trigonal Pb2Si3C5 (space group P3m1); DFT-PBE (remark: doubtful: the gap is so narrow that the bands may be inverted); directionally averaged hole effective mass (harmonic mean): 0.244 mₑ
tetragonal SnGePb6 (space group P-42m), +0.75% equibiaxial strain in (001); DFT-PBE; cell volume per atom: 41 Å^3/atom
monoclinic Hf3Zr2TiN6 (space group C2/m), under uniaxial strain of +2.4% in the [001] direction; PET-OMAD-S (machine-learned potential); energy difference ΔE with respect to the unstrained lattice: 6.255 meV/atom; uniaxial tensile stress (negative in compression): 7.502 GPa
orthorhombic HfNbCo2Si2 (space group Pmc2_1); SevenNet-0 (machine-learned potential); cell volume per atom: 14 Å^3/atom
hexagonal NaMgP (space group P6_3mc), +0.75% equibiaxial strain in (0001); DFT (LDA); lattice strain perpendicular to the (0001) planes: -0.250 %
orthorhombic Sn3GeSi2 (space group Imm2); RPBE; cell volume per atom: 29 Å^3/atom
Li2CdPb (space group Fm-3m); DFT-PBEsol; frequency of the lowest Γ-point optical mode (negative values denote imaginary frequencies): 73.52 1/cm
TaS2, sheet; DFT-PBE; work function Φ: 5.9 eV
monoclinic InAl2Sb3 (space group Cm), Cm ordering, 50% unlike pairs; DFT-PBE; unit-cell parameter a: 23.34 Å; cell parameter along the b axis: 4.505 Å; c-axis lattice parameter: 7.778 Å; crystallographic density Dx: 4.599 g/cm^3; mean nearest-neighbour distance: 2.720 Å; interaxial angle β in the conventional cell: 109.4 degrees
AuSn2 (space group I4/mmm), -3.6% biaxial strain in the (001) plane, other dimensions held; DFT-PBE; electronic density of states near the Fermi level (within about 0.2 eV): 0.340 states/eV per atom; average electron speed at the Fermi level: 9.947 10⁵ m/s; energy difference ΔE with respect to the unstrained lattice: 27.44 meV/atom; average in-plane stress (tensile positive): -5.393 GPa
SnSi3Ge4 (space group Amm2); CHGNet 0.3.0 (machine-learned potential); frequency of the lowest Γ-point optical mode (negative values denote imaginary frequencies): 38.12 1/cm
MoSSe, freestanding sheet, biaxially strained in plane by +3%; DFT-r2SCAN (remark: doubtful); CBM depth below vacuum: 4.5 eV
HfGe2SiO8 (space group Imm2), at 4 GPa; PET-OMat-S (machine-learned potential); cell volume per atom: 10 Å^3/atom
orthorhombic CoPdGeSi (space group Pmn2_1); MACE-MPA-0 (machine-learned potential) (remark: without LO-TO splitting); top zone-centre optical mode: 364 1/cm
hexagonal K2Be2AsP (space group P-6m2); DFT-PBEsol (remark: doubtful); static εr: 10
SiC (space group P3m1), +3% uniaxial strain along [0001]; DFT-PBE; electron effective mass: 0.35 mₑ; vs experiment: unstrained SiC (phase not stated): electron mass 0.6 m_e